Calculations on a complex of Zr incorporated on the Hf sublattice and the O vacancy (Zr_Hf–V_O) in baddeleyite-type hafnium dioxide (oxygen site having 4 hafnium neighbours, mean distance 2.20 Å, excess of spin-up over spin-down worth 0 μB at charge 0 and 1 μB at charge -1) with r²SCAN + one-dimensional multiphonon theory with HSE06 coupling (remark: such values missed their lab check badly, and real capture can be far faster) yield a direct non-radiative multiphonon capture cross-section for electrons at 300 K, defect initially in charge state 0 of 2.1e-15 cm².
With r²SCAN, we obtain for Si substituting for Ti at the coincidence interface of C54 TiSi2(001) with Ru(0001) (one antisite atom per 0.79 nm², matched at 1:3 surface cells, rotated by 29.9°, Ru strained by 2% and 1.4%, with a the shortest axis and c the longest) (remark: not checked against measurements; an idealized interface, with no sites tried inside the Ru) a segregation energy at the most stable site, relative to a substitutional site in bulk TiSi₂ (negative = favorable segregation) of -2.65 eV.
With r²SCAN ΔSCF, we obtain for a complex of C incorporated on the N sublattice and a H interstitial defect (C_N–Hᵢ) in cubic boron nitride (charge 0, atom: N with 4 B at 1.55 to 1.58 Å, 1.9 Å from the defect) (remark: such values missed their lab check) a N 1s core-level binding energy shift from the defect-free crystal of 0.07 eV, an initial-state component of the nitrogen 1s XPS chemical shift, referenced to the defect-free host of 0.15 eV and a final-state term of the N 1s CLS (referenced to the defect-free bulk) of -0.08 eV.
Calculations on gaseous GeH(NH2)⁺ (doublet, cation of: amidohydridogermanium) with ωB97X-D3(BJ) yield a ZPE of 0.874 eV, a lowest normal-mode frequency (harmonic) of 432 cm⁻¹ and a maximum harmonic wavenumber ν̃_max of 3652 cm⁻¹.
With r²SCAN ΔSCF, we obtain for a complex of W incorporated on the Hf sublattice and a native O interstitial (W_Hf–Oᵢ) in ordered Hf₀.₅Zr₀.₅O₂ in Pc (polar orthorhombic phase, Hf and Zr in alternate (001) planes, charge 0, on the O site with 2 Hf at 2.04 to 2.13 Å and 1 Zr at 2.17 Å, atom: Zr with 8 O at 2.01 to 2.39 Å, 2.4 Å from the defect) (remark: such values missed their lab check, which had only other elements) a Zr 3d core-level binding energy shift from the defect-free crystal of -0.15 eV, an initial-state component of the zirconium 3d XPS chemical shift, referenced to the defect-free host of -0.12 eV and a final-state term of the Zr 3d CLS (referenced to the defect-free bulk) of -0.03 eV.
Calculations on Sn-alloyed CaTiO₃ perovskite with 7 Sn on the Ti sublattice per 8 formula units (P1̄, one SQS, σ_ij = 0) with HSE06 on r²SCAN+rVV10 geometries (remark: not checked against measurements) yield a calculated E_g of 4.6 eV.
With ωB97M-V//ωB97X-D3(BJ), we obtain for the formation of the WF⁺/S⁻ ion pair in electron collisions with free WSF molecules (remark: not checked against measurements) a reaction threshold energy from thermochemistry at 0 K of 11.43 eV.
Calculations on the etch step (*Ge)(*GeH)2GeH + H2O(g) + NH3(g) → (*Ge)(*GeH)2Ge(OH) + H2(g) + NH3(g) (H2O replacing H, with NH3 as the proton's relay) on Ge(110), with one H on each top Ge atom (1.36 nm² cell) with r²SCAN+rVV10 yield a μ_⊥(TS) − μ_⊥(initial surface) per cell, positive toward the vacuum of 0.71 e Å, a TS Hirshfeld charge (reacting Ge atom) of 0.16 e, a TS Hirshfeld charge (reacting O atom) of -0.30 e, a TS Hirshfeld charge (reacting N atom) of -0.10 e and a Δμ per cell along the outward normal (final minus initial surface, any gaseous product removed) of -0.12 e Å.
Calculations on the reaction Si(nBu)(OH)3 → C4H11O3Si* + H* (by O-H scission, opening one of the surface's Si-O bonds; Si(nBu)(OH)3 = butyltrihydroxysilane) on methylated amorphous SiO2 (a model of SiOCH), with 2.8 Si-CH3 and 1.4 OH per nm² (1.45 nm² cell, gas at 10 Pa) with transition-state theory on rev-vdW-DF2//r²SCAN+rVV10 (remark: this method missed its lab check on sticking probabilities; one patch of a glass that a learned potential made; the slab may have a lower form) yield an Arrhenius E_a of the reaction from the adsorbed state at 250 °C of 0.89 eV, a decadic logarithm of the rate coefficient in s⁻¹ for reaction out of the adsorbed state at 250 °C of 3.9, a common logarithm of the rate coefficient for the reverse process (per second) at 250 °C of 2.4 and a log10 of the site-normalised forward rate (s⁻¹) at 250 °C, reverse step neglected of -2.5.
With rev-vdW-DF2, we obtain for the reaction SiF* + H* → HF* + Si* on Mo/Si-terminated tetragonal MoSi2(110) (remark: this method missed its lab check; a lower path, on which other bonds change too, may exist) an activation energy relative to the separately adsorbed reactants of 2.00 eV.
With RPBE on rescaled rev-vdW-DF2 geometries, we obtain for S substituting for one Mo atom 2.3 Å beneath the stepped Mo(321) surface (remark: the same calculation in rev-vdW-DF2 missed its lab check on pure metals) a reaction energy for substituting S for Mo, consuming H₂S(g) and releasing H₂(g) and Mo(s) of 1.50 eV and an energy of the impurity at this site relative to the same kind of site 4.0 Å deep (negative means more stable here) of -0.34 eV.
With r²SCAN+rVV10, we obtain for tBuCOOH adsorbed on bare Ru(0001) (undissociated, 0.99 molecules/nm²) an adsorbate charge state from Bader charge analysis (net charge, electron gain negative) of -0.04 e and a Φ(with adsorbate) − Φ(without adsorbate) of -1.03 eV.
Calculations on the reaction Zr-O + H2O → Zr-OH + H-O of one molecule with one Zr-O bond in ZrSiO₄ glass (lowest among the bonds of this kind examined) with PBE0-D3(BJ) on r²SCAN+rVV10 geometries (remark: barely checked against measurements; a learned potential made the glass; probably about 0.2 eV too low, to judge by coupled cluster on molecules; the search is unsure in glasses with a metal; the attacked bond doesn't fully break) yield a saddle-point energy (isolated molecule + pristine glass taken as zero) of -0.81 eV.
With RPBE//rev-vdW-DF2, we obtain for the reaction Co(acac)3(g) + 3 Al(CH3)2Cl(g) → CoAl(s) + 1/2 AlCl3(g) + 3/2 AlCl(g) + 21/4 C2H4(g) + 6 CO(g) + 9/2 CH4(g) (acac: acetylacetonate) (remark: this method missed its lab check, putting depositions too far uphill) a ΔE_elec of reaction of 7.09 eV, a ΔG_rxn (200 °C, each gas at 1 bar) of -3.18 eV, a ΔG_rxn (300 °C, each gas at 1 bar) of -5.12 eV and a ΔG_rxn (400 °C, each gas at 1 bar) of -7.03 eV.
With RPBE//rev-vdW-DF2, we obtain for Ti(NH₂)Br₂ on N/Ti-terminated TiN(100) (remark: the same calculation in rev-vdW-DF2 missed its lab check) a ΔE_form (ref. Ti(s), HBr(g), NH₃(g), H₂(g)) of -3.92 eV.
Calculations on NH₃ on an otherwise clean Rh(111) surface (undissociated, 1.01 molecules/nm²) with r²SCAN+rVV10 yield a shortest bond from adsorbate N to surface Rh of 2.13 Å and a largest change in N–H bond distance upon adsorption of 0.003 Å.
Calculations on F substituting for N in a TiN(001)/monoclinic HfO₂(010)/TiN(001) stack carrying 3.7 extra O atoms per nm² (site in the electrode's interface layer (interface 1), CN(Ti) = 5, 9.4×10¹³ cm⁻²) with LAK (remark: one site in one model; not checked against measurements) yield a formation energy at the metal gate Fermi level, chemical potentials from F₂ and N₂ molecules of -2.05 eV.
Calculations on an O atom (bonded to 1 In and 3 Ga; 3.41 Å from the defect) at an O vacancy holding one H (charge -1; as H on metal; the missing O was bonded to 1 In, 1 Ga and 2 Zn; nearest metals Zn at 1.7 Å, Ga at 2.0 Å, Zn at 2.3 Å, In at 2.5 Å and Zn at 3.2 Å) in amorphous InGaZnO₄ with a low mass density of 4.75 g cm⁻³ with HSE06 on r²SCAN geometries (remark: such values missed their lab check; a learned potential made the glass; it may ionize in a larger cell; metals trap two of the electrons, and in HSE06 such forms are almost never as stable as charge +1; the sign means little, as η is near 1) yield a ¹⁷O quadrupole coupling constant (C_Q) of 3.27 MHz.
With RPBE//rev-vdW-DF2, we obtain for the reaction HCHO* → CH2* + O* on Al-terminated γ-TiAl(110) (remark: not checked against measurements) a reaction energy with each species adsorbed separately of -1.60 eV.
With r²SCAN-D4//ωB97X-D3(BJ), we obtain for the gas-phase dissociative ionization e⁻ + Nb(OEt)4 → Nb(OEt)3 + OEt⁺ (rearranged) + 2 e⁻ (remark: not checked against measurements) a reaction threshold energy from thermochemistry at 0 K of 10.38 eV.
With r²SCAN, we obtain for an interface-adjacent O vacancy in the SiO₂/4H-SiC(112̄0) heterostructure (3.0 Å from interface 2 in a-SiO₂, coordinated by 2 Si) (remark: one site in one model; the same calculation in HSE06 missed its lab check) a U_eff (q = +1) of -0.93 eV.
With scalar-relativistic r²SCAN, we obtain for a single gas-phase pair of neutral K and Xe atoms (lowest-energy electronic state found) a highest occupied molecular orbital energy at a separation of 2 Å of -2.40 eV, a highest occupied molecular orbital energy at a separation of 2.2 Å of -2.35 eV, a highest occupied molecular orbital energy at a separation of 2.4 Å of -2.32 eV, a highest occupied molecular orbital energy at a separation of 2.6 Å of -2.31 eV, a highest occupied molecular orbital energy at a separation of 2.8 Å of -2.31 eV and a highest occupied molecular orbital energy at a separation of 3 Å of -2.33 eV.
With r²SCAN-D4//ωB97X-D3(BJ), we obtain for neutral loss of OH on electron ionization of gaseous RhO(OH)₂ (products: RhO(OH)⁺ + OH + 2 e⁻) (remark: not checked against measurements) a reaction threshold energy from thermochemistry at 0 K of 12.60 eV.
Calculations on gaseous PtI3 (name: platinum triiodide) with CCSD(T)//ωB97X-D3(BJ) (remark: not checked against measurements) yield an ionization energy without geometry relaxation of 8.51 eV and an adiabatic electron affinity (AEA) of 3.93 eV.
With HSE06 + one-dimensional multiphonon theory, we obtain for Cr on Al's site in α-Al2O3 in R-3c (net spin 1 μB at charge +2 and 2 μB at charge +1) (remark: such values missed their lab check badly, and real capture can be far faster) a hole trapping cross-section at 300 K, direct multiphonon mechanism, trap charge +1 before capture of 2.9e-22 cm², a hole trapping cross-section at 150 K, direct multiphonon mechanism, trap charge +1 before capture of 1.3e-23 cm², a hole trapping cross-section at 450 K, direct multiphonon mechanism, trap charge +1 before capture of 2.1e-21 cm², a nonradiative hole capture coefficient at 300 K, direct multiphonon emission, for a centre initially in charge state +1 of 2.3e-15 cm³/s and an activation energy of the hole capture cross section near 300 K for charge state +1 of 0.13 eV.
With ωB97X-D3(BJ), we obtain for gaseous Ti(SiH3)(OMe)3 (name: trimethoxo(silyl)titanium) a Ti Hirshfeld charge of 0.53 e, a Hirshfeld charge of the silyl group of -0.14 e and a Hirshfeld q(OMe) per ligand of -0.13 e.
With r²SCAN, we obtain for fcc Cu(110) dosed at random with Cl to 3.7 atoms/nm² and then annealed (average of 2 samples, 108 Å² surface supercell) a mean Cu–Cl bond distance across the interface between added atoms and substrate of 2.25 Å.
With PBE0-D3(BJ) on r²SCAN+rVV10 geometries, we obtain for the reaction Si-N + H2 → Si-H + H-N of one molecule with one Si-N bond in amorphous hydrogenated silicon nitride (SiN:H) with 20 atomic percent hydrogen (simulation cell Si₄₄N₆₂H₂₆) (single reaction site picked for a low TS: breaking bond 1.88 Å, first shell of attacked Si 4 N, first shell of leaving N 3 Si, angles to the bond at leaving atom 119° and 129°) (remark: the glass is a bond-switching model) a calculated zone-center band gap of the bare supercell before adding the molecule of 5.76 eV, a calculated Γ-point band gap of the supercell in the pre-reaction complex of 5.75 eV, a calculated gamma-point energy gap of the simulation cell at the TS geometry of 5.43 eV and a calculated supercell band gap at Γ in the product state of 5.86 eV.
With r²SCAN+rVV10, we obtain for a C atom (in C3H9Si; bonded to 3 H and Si; one of 3 alike) of reacted SiHMe3 (split into C3H9Si (on N) and H (on Ta)) on distorted, bare (100) slab of cubic TaN (coverage 0.65 × 10¹⁴ cm⁻²) (remark: the thin slab distorts; the surface is metastable, as it has a lower form; other products may be lower) a shortest C–H bond length of 1.09 Å, a largest bonded C–H distance of 1.10 Å, an interatomic distance between bonded C and Si atoms of 1.87 Å and a height along the surface normal, measured from the adsorbate-free slab's topmost heavy atom of 2.8 Å.
Calculations on KB6 in Pm-3m (r2SCAN structure) with LAK + Boltzmann transport with a constant mean free path (remark: not checked against measurements) yield an orbital contribution to the transverse MR ratio (3-axis avg., B·λ = 100 T·nm) of 0.24 %, an orbital contribution to the transverse MR ratio (3-axis avg., B·λ = 1000 T·nm) of 13 %, a three-axis-averaged longitudinal orbital magnetoresistance at Bλ = 100 T·nm of 0.12 % and a three-axis-averaged longitudinal orbital magnetoresistance at Bλ = 1000 T·nm of 2.9 %.
Calculations on interstitial Cl in cubic BAs in F-43m (in the lowest form on its migration path) with GGA-PBEsol (remark: not checked against measurements) yield a relaxation volume in charge state +1 with the Fermi level at the valence band maximum of 23.1 Å3 and a relaxation volume for q = +1, E_F at the CBM of 22.0 Å3.
Calculations on the ligand transfer F* + Zn(CH3)2 → CH3* + ZnF(CH3), which hands CH3 to a top Al atom (originally bonded to 6 F) on α-AlF₃(011̄2) at its sixfold-coordinated site (surface area of 1.92 nm² per cell) with RPBE//r²SCAN+rVV10 (remark: not checked against measurements) yield an E_ads before reaction (negative = bound) of -0.10 eV, an energy of the separated products relative to the separated reactants of 0.93 eV, a reaction energy to the adsorbed products, referenced to the separated reactants, excluding desorption of 1.90 eV and a ΔE_des of the gaseous product of -0.97 eV.